indium (Pm-3m) was studied in GGA-PBEsol, where its electronic DOS in a window of about ±0.2 eV centered on the Fermi energy equals 0.531 states/eV per atom, its ⟨vF⟩ equals 13.70 10⁵ m/s, its elastic constant C11 equals 90.08 GPa, its elastic constant C12 equals 16.73 GPa and its elastic constant C44 equals -5.53 GPa. RuNbO4 (Cmmm) was studied in LAK, where its electronic DOS in a window of about ±0.2 eV centered on the Fermi energy equals 0.523 states/eV per atom.